TiV3C2P2 (P3m1) / PBEsol / volume: 11 Å³/atom